Crystal & System & Functional & Remark & Result \\
\hline
amorphous multicomponent oxide with In, Ga and Zn cations in a mole ratio of 5:1:3 & O atom (of a hydroxyl; neighbours Zn at 1.96 Å (which has 4 O), In at 2.20 Å (6 O), In at 2.63 Å (6 O); H at 0.997 Å; 1.0 Å from the defect) at interstitial H (charge +1; as a hydroxyl; nearest metals Zn at 2.4 Å, In at 2.5 Å, In at 2.8 Å, In at 3.0 Å and In at 3.1 Å), smeared by 1 eV, energy axis anchored to the peak position measured for ZnO & r²SCAN with a full core hole & not checked against measurements; a learned potential made the glass & absorption cross-section at the only O K-edge peak 1.32 Mb \\
amorphous multicomponent oxide with In, Ga and Zn cations in a mole ratio of 10:1:1 & O atom (neighbours In at 2.06 Å (which has 5 O), In at 2.08 Å (6 O), In at 2.18 Å (5 O)), quenched, defect-free, sample ID 3, 1 eV broadening applied, energy calibrant: measured ZnO peak & r²SCAN with half a core hole & not checked against measurements; a learned potential made the glass & O K-edge absorption intensity at the top of peak 1 of 4 (as a cross section) 1.05 Mb; O K-edge XAS peak cross-section (peak 2 of 4) 0.94 Mb; absolute height of the 3rd of 4 oxygen K-edge absorption peaks 0.50 Mb; oxygen K-edge X-ray absorption cross section at peak 4 of 4 0.50 Mb \\
am-InGaZnO4 & O atom (neighbours Ga at 1.80 Å (which has 4 O), Zn at 1.99 Å (4 O), Zn at 2.04 Å (5 O)), quenched configuration 1, free of defects, after an energy-lowering rearrangement, broadening width 1 eV, measured ZnO peak used as the energy calibration standard & r²SCAN with a full core hole & not checked against measurements; a learned potential made the glass & absorption cross-section at the only O K-edge peak 1.00 Mb \\
amorphous multicomponent oxide with In, Ga and Zn cations in a mole ratio of 1:1:4 & O atom (neighbours Ga at 1.82 Å (which has 4 O), Zn at 1.94 Å (4 O), Zn at 2.08 Å (5 O)), quenched, defect-free, sample ID 1, 1 eV broadening applied, energy calibrant: measured ZnO peak & r²SCAN with a full core hole & not checked against measurements; a learned potential made the glass & O K-edge absorption intensity at the top of peak 1 of 2 (as a cross section) 1.30 Mb; O K-edge XAS peak cross-section (peak 2 of 2) 0.46 Mb \\
amorphous In-Ga-Zn oxide (In:Ga:Zn = 2:1:2) & O atom (neighbours Zn at 1.93 Å (which has 4 O), In at 2.09 Å (5 O), In at 2.14 Å (6 O); 2.01 Å from the defect) at an O vacancy (charge +2; the missing O was bonded to 2 In and 2 Zn; nearest metals Zn at 1.8 Å, In at 2.3 Å, Zn at 2.9 Å, In at 2.9 Å and Zn at 3.2 Å), 1 eV broadening, energy scale calibrated to ZnO's measured peak & r²SCAN with half a core hole & not checked against measurements; a learned potential made the glass & O K-edge absorption intensity at the top of peak 1 of 6 (as a cross section) 0.86 Mb; O K-edge XAS peak cross-section (peak 2 of 6) 0.83 Mb; absolute height of the 3rd of 6 oxygen K-edge absorption peaks 0.80 Mb; oxygen K-edge X-ray absorption cross section at peak 4 of 6 0.77 Mb; oxygen K-edge X-ray absorption cross section at peak 5 of 6 0.60 Mb; oxygen K-edge X-ray absorption cross section at peak 6 of 6 0.44 Mb \\
amorphous multicomponent oxide with In, Ga and Zn cations in a mole ratio of 4:2:3 & O atom (of a hydroxyl; neighbours Zn at 1.98 Å (which has 4 O), Zn at 2.05 Å (4 O), Zn at 2.06 Å (4 O); H at 0.989 Å; 0.99 Å from the defect) at interstitial H (charge +1; as a hydroxyl; nearest metals Zn at 2.3 Å, Zn at 2.4 Å, Zn at 2.8 Å, In at 2.9 Å and Zn at 2.9 Å), smeared by 1 eV, energy axis anchored to the peak position measured for ZnO & LAK with a full core hole on r²SCAN geometries & not checked against measurements; a learned potential made the glass & O K-edge absorption intensity at the top of peak 1 of 3 (as a cross section) 1.05 Mb; O K-edge XAS peak cross-section (peak 2 of 3) 1.44 Mb; absolute height of the 3rd of 3 oxygen K-edge absorption peaks 0.48 Mb \\
a-InZnO (In:Zn = 1:3) & O atom (neighbours Zn at 1.91 Å (which has 4 O), Zn at 1.91 Å (4 O), Zn at 1.94 Å (4 O), Zn at 2.05 Å (5 O)), quenched, defect-free, sample ID 4, 1 eV broadening applied, energy calibrant: measured ZnO peak & r²SCAN with a full core hole & not checked against measurements; a learned potential made the glass & O K-edge absorption intensity at the top of peak 1 of 3 (as a cross section) 1.01 Mb; O K-edge XAS peak cross-section (peak 2 of 3) 1.04 Mb; absolute height of the 3rd of 3 oxygen K-edge absorption peaks 0.47 Mb \\
a-InZnO (In:Zn = 1:1) & O atom (neighbours Zn at 2.00 Å (which has 4 O), Zn at 2.06 Å (4 O), In at 2.16 Å (6 O), In at 2.32 Å (5 O)), quenched, defect-free, sample ID 2, 1 eV broadening applied, energy calibrant: measured ZnO peak & r²SCAN with half a core hole & not checked against measurements; a learned potential made the glass & O K-edge absorption intensity at the top of peak 1 of 3 (as a cross section) 1.02 Mb; O K-edge XAS peak cross-section (peak 2 of 3) 1.23 Mb; absolute height of the 3rd of 3 oxygen K-edge absorption peaks 0.78 Mb \\
amorphous multicomponent oxide with In, Ga and Zn cations in a mole ratio of 1:2:1 & O atom (neighbours Ga at 1.90 Å (which has 4 O), Zn at 1.90 Å (4 O), In at 2.10 Å (6 O), In at 2.47 Å (6 O)), quenched, defect-free, sample ID 3, 1 eV broadening applied, energy calibrant: measured ZnO peak & LAK with a full core hole on r²SCAN geometries & not checked against measurements; a learned potential made the glass & O K-edge absorption intensity at the top of peak 1 of 2 (as a cross section) 1.15 Mb; O K-edge XAS peak cross-section (peak 2 of 2) 0.94 Mb \\
amorphous multicomponent oxide with In, Ga and Zn cations in a mole ratio of 2:1:1 & O atom (neighbours Ga at 1.81 Å (which has 4 O), Zn at 1.93 Å (4 O), Zn at 1.98 Å (4 O)), quenched, defect-free, sample ID 3, 1 eV broadening applied, energy calibrant: measured ZnO peak & LAK with a full core hole on r²SCAN geometries & not checked against measurements; a learned potential made the glass & O K-edge absorption intensity at the top of peak 1 of 3 (as a cross section) 1.01 Mb; O K-edge XAS peak cross-section (peak 2 of 3) 0.57 Mb; absolute height of the 3rd of 3 oxygen K-edge absorption peaks 0.38 Mb \\
amorphous multicomponent oxide with In, Ga and Zn cations in a mole ratio of 1:3:6 & O atom (neighbours Ga at 1.86 Å (which has 4 O), Ga at 1.86 Å (4 O), Zn at 2.06 Å (4 O); 2.3 Å from the defect) at an O vacancy (charge +2; the missing O was bonded to 1 In, 1 Ga and 1 Zn; nearest metals Ga at 2.3 Å, Zn at 2.4 Å, In at 2.5 Å, Ga at 2.7 Å and Zn at 3.2 Å), smeared by 1 eV, energy axis anchored to the peak position measured for ZnO & r²SCAN with a full core hole & not checked against measurements; a learned potential made the glass & O K-edge absorption intensity at the top of peak 1 of 3 (as a cross section) 0.95 Mb; O K-edge XAS peak cross-section (peak 2 of 3) 0.79 Mb; absolute height of the 3rd of 3 oxygen K-edge absorption peaks 0.56 Mb \\
amorphous In-Ga oxide (In:Ga = 1:1) & O atom (neighbours Ga at 2.02 Å (which has 5 O), In at 2.17 Å (5 O), In at 2.19 Å (6 O), Ga at 2.27 Å (4 O); 2.37 Å from the defect) at an O vacancy (charge 0; the missing O was bonded to 3 In and 1 Ga; nearest metals Ga at 1.8 Å, In at 1.8 Å, In at 2.2 Å, In at 2.5 Å and Ga at 3.3 Å), 1 eV broadening, energy scale calibrated to ZnO's measured peak & r²SCAN with half a core hole & not checked against measurements; a learned potential made the glass & O K-edge absorption intensity at the top of peak 1 of 2 (as a cross section) 1.00 Mb; O K-edge XAS peak cross-section (peak 2 of 2) 0.82 Mb \\
amorphous multicomponent oxide with In, Ga and Zn cations in a mole ratio of 5:1:6 & mean spectrum of 8 random O atoms, quenched, defect-free, sample ID 1, 1 eV broadening applied, energy calibrant: measured ZnO peak & r²SCAN with a full core hole & not checked against measurements; a learned potential made the glass & O K-edge absorption intensity at the top of peak 1 of 2 (as a cross section) 0.98 Mb; O K-edge XAS peak cross-section (peak 2 of 2) 0.84 Mb \\
amorphous In-Ga-Zn oxide (In:Ga:Zn = 1:1:2) & O atom (neighbours Zn at 1.92 Å (which has 4 O), In at 2.13 Å (5 O), Ga at 2.16 Å (4 O), In at 2.21 Å (6 O); 2.45 Å from the defect) at an O vacancy (charge 0; the missing O was bonded to 2 Ga and 1 Zn; nearest metals Ga at 1.6 Å, Ga at 1.6 Å, Zn at 2.4 Å, Zn at 3.2 Å and Zn at 3.6 Å), 1 eV broadening, energy scale calibrated to ZnO's measured peak & r²SCAN with a full core hole & not checked against measurements; a learned potential made the glass & O K-edge absorption intensity at the top of peak 1 of 2 (as a cross section) 1.40 Mb; O K-edge XAS peak cross-section (peak 2 of 2) 0.74 Mb \\
amorphous multicomponent oxide with In, Ga and Zn cations in a mole ratio of 3:1:2 & O atom (neighbours Zn at 1.96 Å (which has 4 O), Zn at 2.05 Å (4 O), In at 2.11 Å (5 O), In at 2.31 Å (6 O)), quenched, defect-free, sample ID 1, 1 eV broadening applied, energy calibrant: measured ZnO peak & r²SCAN with a full core hole & not checked against measurements; a learned potential made the glass & O K-edge absorption intensity at the top of peak 1 of 4 (as a cross section) 0.91 Mb; O K-edge XAS peak cross-section (peak 2 of 4) 0.73 Mb; absolute height of the 3rd of 4 oxygen K-edge absorption peaks 0.63 Mb; oxygen K-edge X-ray absorption cross section at peak 4 of 4 0.41 Mb \\
amorphous multicomponent oxide with In, Ga and Zn cations in a mole ratio of 4:1:1 & O atom (neighbours In at 2.00 Å (which has 5 O), In at 2.06 Å (6 O), In at 2.19 Å (5 O)), quenched, defect-free, sample ID 3, 1 eV broadening applied, energy calibrant: measured ZnO peak & r²SCAN with half a core hole & not checked against measurements; a learned potential made the glass & O K-edge absorption intensity at the top of peak 1 of 5 (as a cross section) 0.99 Mb; O K-edge XAS peak cross-section (peak 2 of 5) 0.76 Mb; absolute height of the 3rd of 5 oxygen K-edge absorption peaks 0.73 Mb; oxygen K-edge X-ray absorption cross section at peak 4 of 5 0.68 Mb; oxygen K-edge X-ray absorption cross section at peak 5 of 5 0.48 Mb \\